DFT results

When TiN(111) with a full layer of F in place of the next N layer, with adsorbed NH2 (molecularly adsorbed at 1.08 per nm²) is calculated with vdW-DF2 (remark: an idealized termination; a bond of the surface opens), the shortest bond from adsorbate N to surface Ti is 2.19 Å.